DFT results

We ran HSE06 ΔSCF on r2SCAN+rVV10 geometries on an O atom (in C7H9O2Si; bonded to H and Si; accepting an H bond from O) of the adsorbed product of the step O-SiPh(OMe)2* + H2O → O-SiPh(OH)(OMe)* + MeOH (earlier: SiPh(OMe)3 binds at O-H and loses OMe as MeOH) on amorphous SiO₂ surface at a coverage of 4.1 OH per nm² (coverage 0.69 × 10¹⁴ cm⁻²) (remark: not checked against measurements; one small patch, and a learned potential made the glass; the surface is metastable, as it has a lower form; the product may have lower forms) and found that its O 1s BE shift from O with 2 bonded H neighbors in H₂O vapor is -0.83 eV. We ran RPBE ΔSCF on r2SCAN+rVV10 geometries on a surface Rh atom (bonded to 9 Rh, and to 2 C of the adsorbate; 0.2 Å above the adsorbate-free surface's top heavy atom) beside intact adsorbed dicobalt hexacarbonyl tert-butylacetylene on bare Rh(111) slab (coverage 1.01 × 10¹⁴ cm⁻²) (remark: its lab check passed, but had no case like this; at best metastable, as a reacted form is lower) and found that its rhodium 3d5/2 electron binding energy below the Fermi level after calibration against a single experimental peak is 307.14 eV and its Rh 3d5/2 core-level shift with respect to the substrate line is -0.08 eV. We ran HSE06 on Hf on In's site next to interstitial O in InGaZnO4 (space group P2/m) (Ga and Zn ordered in rows, charge 0, spin 1/2, on the In site with 6 O at a mean 2.19 Å, about Cs symmetry, nucleus: Hf with 7 O at 2.08 to 2.19 Å, part of the defect, 2.08 Å from the atom with the most spin) (remark: this charge is never the stable one; the isotropic part lacks core polarization) and found that its ¹⁷⁷Hf A-tensor eigenvalue of smallest magnitude is -27.6 MHz, its hafnium-177 hyperfine interaction tensor eigenvalue with the middle absolute value is -28.2 MHz and its ¹⁷⁷Hf HFC principal value Aii (greatest in magnitude) is -30.7 MHz. We ran PBE0-D3(BJ)//ωB97X-D3(BJ) on the gas-phase ion-pair formation e⁻ + Si(OtBu) → Si⁻ + OtBu⁺ (rearranged) + e⁻ (remark: not checked against measurements) and found that its thermochemical threshold at 0 K is 8.94 eV. When Pca21-phase Hf₀.₅Zr₀.₅O₂ with aluminum on 6.25% of its cation sites, 1.56% of its O sites vacant to compensate and a further 1.56% vacant without compensation (zero stress, single Hf₁₅Zr₁₅Al₂O₆₂ SQS cell, homogeneous polarization switching with polar and spacer layers interchanged) is calculated with PBEsol (remark: not checked against measurements), the ferroelectric switching barrier is 50.9 meV per formula unit, the energy of the switched state relative to the initial state, with the dopant sites unchanged is 36.1 meV per formula unit and the spontaneous polarization Ps (half the switched charge along c) is 49.9 μC/cm². When Ni on Zn's site in wurtzite ZnO (space group P63mc) (charge +1, spin 3/2, about C3v symmetry, nucleus: O with 4 Zn at 1.96 to 2.00 Å, 3.22 Å from the atom with the most spin) is calculated with r2SCAN on HSE06 geometries (remark: in a test radical the isotropic part was over 25% off the all-electron value), the ¹⁷O isotropic hyperfine coupling constant is 0.85 MHz and the anisotropic part b of the ¹⁷O hyperfine interaction (A∥ = a_iso + 2b) is -0.12 MHz. When gaseous Rh(Me-amd)(CO)2⁻ (doublet, anion of: dicarbonyl(N,N'-dimethylacetamidinato)rhodium) is calculated with ωB97X-D3(BJ), the zero point energy (ZPE) is 3.936 eV. We ran RPBE on r2SCAN geometries on Al at an Ir site in a-Ir₄₅Ta₅₅ (site average) (remark: the same calculation in r2SCAN missed its lab check; a learned potential made the glass; only 2 sites gave a value; sites were chosen for an easy hop of the host's atom) and found that its vacancy-assisted diffusion activation energy measured from the Ir self-diffusion value (difference of migration barriers, less the binding to the vacancy) is 0.16 eV. We ran r2SCAN+rVV10 on wurtzite Zn₀.₆₇Mg₀.₃₃O in which Na replaces 4.17% of the cations and 2.08% of the O sites are left vacant for charge compensation (unstressed single-domain crystal, disorder represented by a single Zn₃₀Mg₁₆Na₂O₄₇ quasirandom cell) (remark: this method missed its lab check) and found that its piezoelectric modulus d33 is 18.8 pm/V, its piezoelectric modulus d31 is -8.2 pm/V, its piezoelectric modulus d15 is -11.4 pm/V and its film piezoelectric modulus d33,f under substrate clamping, along c is 9.14 pm/V. When the reaction C6H6N* + H2O → aniline + OH* at a full inhibitor layer of aniline (bound by aniline + OH* → C6H6N* + H2O; 3.6 per nm²) on wurtzite-structure (B4) CoO(0001) with 5.7 bridging OH per nm², standing in for the native oxide of cobalt (in-plane cell area 1.40 nm²) is calculated with optB88-vdW//r2SCAN+rVV10 (remark: r2SCAN+rVV10 missed its lab check on layers' densities and losses; includes a rearrangement of the surface; this method nearly closes the oxide's gap), the surface reaction barrier starting from the adsorbed state is 0.22 eV. We ran ωB97M(2)//PBE0-D3(BJ) on the gas-phase reaction BH2Ph → BH + C6H6 (remark: not checked against measurements) and found that its enthalpy change of the reaction at 298 K is 385.0 kJ/mol. We ran ωB97M-V//ωB97X-D3(BJ) on gaseous Si(SiMe3)F3 (name: trifluoro(trimethylsilyl)silane) and found that its E(cation//cation) − E(cation//neutral) is -1.01 eV. When the reaction TaF₂(OH)(g) + e⁻ → TaF₂(g) + OH⁻(g) is calculated with r2SCAN-D4//ωB97X-D3(BJ) (remark: not checked against measurements; a ground state's spin is unsure), the thermochemical threshold at 0 K is 3.75 eV. We ran r2SCAN on a C dangling bond (backed by three Si) near the interface of nitrided SiO2 on 4H-SiC(11-20) (depth 0.8 Å in 4H-SiC, interface 2) (remark: one site in one model; the same calculation in HSE06 failed its lab check) and found that its 0/-1 trap level above the valence band edge of 4H-SiC is 1.34 eV. When C in an interstitial position (Cᵢ) in monoclinic HfO₂ is calculated with r2SCAN with HSE06 band edges (remark: a lower state may be missing; a charge may not be stable; such peaks were too low in GaN), the PL peak position for radiative hole capture by the +1 charge state is 1.82 eV. When butanethiol adsorbed on hydroxylated hexagonal La₂O₃(0001) (10.0 OH/nm²) (in-plane cell area 1.20 nm²) is calculated with optB88-vdW//r2SCAN+rVV10 (remark: not checked against measurements; includes a rearrangement of the surface; the slab has a lower form; the surface has many forms, and lower ones may exist), the non-dissociative adsorption energy (negative if bound) is -0.86 eV.